According to TASK, missing O atom with N added, near the boundary of amorphous Al$_2$O$_3$ on amorphous InGaZn$_4$O$_7$ (0.1 Å into the amorphous Al2O3 from interface 1) (remark: one site in one model; a metastable level in HSE06; the glass itself may hold the carrier; the same calculation in HSE06 missed its lab check) has a transition level above valence band of amorphous InGaZn4O7 (+1/0) of 0.83 eV and a transition level above valence band of amorphous InGaZn4O7 (0/-1) of 0.47 eV.